Q: What does HSE06 give for Be2SnP2Se (I-4m2, No. 119)?
A: The electron complexity factor (HSE06) is 4.4, the minimum eigenvalue of the electron effective mass tensor at the HSE06 level is 0.32 m₀, the largest principal electron effective mass (HSE06) is 0.51 m₀, the minimum vertical separation between the two lowest conduction bands near the CBM (HSE06) is 0.36 eV, the assured n-type complexity factor calculated with the HSE06 hybrid functional is 4.3 and the assured conduction-band density of states effective mass at the HSE06 level is 1.13 m₀.

Task: estimate the HSE06 result for lithium barium phosphide (LiBaP) (P63/mmc, No. 194).
Answer: electron complexity factor (HSE06) 5.1, minimum eigenvalue of the electron effective mass tensor at the HSE06 level 0.39 m₀, largest principal electron effective mass (HSE06) 0.53 m₀, minimum vertical separation between the two lowest conduction bands near the CBM (HSE06) 0.27 eV, assured n-type complexity factor calculated with the HSE06 hybrid functional 1.5 and assured conduction-band density of states effective mass at the HSE06 level 0.48 m₀

Q: What does HSE06 give for chalcopyrite-type ZnSiP2?
A: The electron complexity factor (HSE06) is 1.3, the minimum eigenvalue of the electron effective mass tensor at the HSE06 level is 0.27 m₀, the largest principal electron effective mass (HSE06) is 0.90 m₀, the minimum vertical separation between the two lowest conduction bands near the CBM (HSE06) is 0.53 eV, the assured n-type complexity factor calculated with the HSE06 hybrid functional is 1.2 and the assured conduction-band density of states effective mass at the HSE06 level is 0.41 m₀.

Task: estimate the HSE06 result for Sm2O2Te (I4/mmm, No. 139) (remark: without spin-orbit coupling).
Answer: electron complexity factor (HSE06) 3, minimum eigenvalue of the electron effective mass tensor at the HSE06 level 1.66 m₀, minimum vertical separation between the two lowest conduction bands near the CBM (HSE06) 1.41 eV, assured n-type complexity factor calculated with the HSE06 hybrid functional 3, assured conduction-band density of states effective mass at the HSE06 level 5.15 m₀ and minimum vertical separation between the two lowest conduction bands near the CBM (HSE06, up to 5 eV) 1.41 eV

Q: What does HSE06 give for ZnGa4P4S (R3m, No. 160)?
A: The electron complexity factor (HSE06) is 9.1, the minimum eigenvalue of the electron effective mass tensor at the HSE06 level is 0.31 m₀, the largest principal electron effective mass (HSE06) is 0.79 m₀, the minimum vertical separation between the two lowest conduction bands near the CBM (HSE06) is 0.10 eV, the assured n-type complexity factor calculated with the HSE06 hybrid functional is 6.2 and the assured conduction-band density of states effective mass at the HSE06 level is 1.04 m₀.

Q: What does HSE06 give for PtSiS (P213, No. 198)?
A: The electron complexity factor (HSE06) is 9.2, the minimum eigenvalue of the electron effective mass tensor at the HSE06 level is 1.40 m₀, the largest principal electron effective mass (HSE06) is 1.40 m₀, the minimum vertical separation between the two lowest conduction bands near the CBM (HSE06) is 0.12 eV, the assured n-type complexity factor calculated with the HSE06 hybrid functional is 9.2 and the assured conduction-band density of states effective mass at the HSE06 level is 6.17 m₀.

Q: What does HSE06 give for ordered MgSe0.75S0.25 (R-3m, No. 166)?
A: The electron complexity factor (HSE06) is 3.1, the minimum eigenvalue of the electron effective mass tensor at the HSE06 level is 0.31 m₀, the largest principal electron effective mass (HSE06) is 0.31 m₀, the minimum vertical separation between the two lowest conduction bands near the CBM (HSE06) is 1.22 eV, the assured n-type complexity factor calculated with the HSE06 hybrid functional is 3.1 and the assured conduction-band density of states effective mass at the HSE06 level is 0.65 m₀.

Task: estimate the HSE06 result for InGaF6 (R-3).
Answer: electron complexity factor (HSE06) 1, minimum eigenvalue of the electron effective mass tensor at the HSE06 level 0.48 m₀, largest principal electron effective mass (HSE06) 0.53 m₀, assured n-type complexity factor calculated with the HSE06 hybrid functional 1 and assured conduction-band density of states effective mass at the HSE06 level 0.51 m₀